Calculated properties

r2SCAN meta-GGA run on ZrGe (#63), +3% biaxial (001) strain at constant perpendicular cell length finished: density of states within about 0.2 eV of the Fermi level = 0.388 states/eV per atom, mean Fermi velocity = 4.163 10⁵ m/s, energy relative to the unstrained cell = 30.01 meV/atom, mean in-plane stress, positive in tension = 7.898 GPa
AM05 run on Sc2In2S (R-3m) finished: density of states within about 0.2 eV of the Fermi level = 0.644 states/eV per atom
HSE06 hybrid DFT run on inverse Heusler GaNiMn2 (#216) finished: density of states within about 0.2 eV of the Fermi level = 0.121 states/eV per atom, spin polarisation near the Fermi level = 93.25 %, largest spin moment on one atom = 4.285 μB
DFT-LDA run on ordered NaGaS1.5Se0.5 (#160) finished: density of states within about 0.2 eV of the Fermi level = 0.676 states/eV per atom
r²SCAN+SOC run on hcp Cd finished: density of states within about 0.2 eV of the Fermi level = 0.201 states/eV per atom, mean Fermi velocity = 14.93 10⁵ m/s
BEEF-vdW run on Sn2MoSc3N2 (#156) finished: density of states within about 0.2 eV of the Fermi level = 0.369 states/eV per atom
HSEsol run on GaZnMg (#107) (remark: doubtful: the k-mesh, or the interpolation on it, may be too coarse) finished: density of states within about 0.2 eV of the Fermi level = 0.320 states/eV per atom, mean Fermi velocity = 12.95 10⁵ m/s
HSE12s run on GaRhRuGe (#216) finished: density of states within about 0.2 eV of the Fermi level = 0.133 states/eV per atom